{"formula": "W3Mo5", "sg": "Pmm2", "case": "substitutional Cr on the Mo site (site 4 of 5), 10% Cr substitution", "xc": "HSE06 hybrid DFT", "electronic DOS in a window of about ±0.4 eV centered on the Fermi energy [states/eV per atom]": 0.370}
{"formula": "Al2Ti2GeO9", "sg": "C2/m", "case": "substitutional S on the O site (site 3 of 7), 1 in every 18 substituted", "xc": "r2SCAN meta-GGA", "calculated widest gap in the density of states around EF [eV]": 0.591, "calculated ε(lowest unoccupied) − ε(highest occupied) [eV]": 0.591}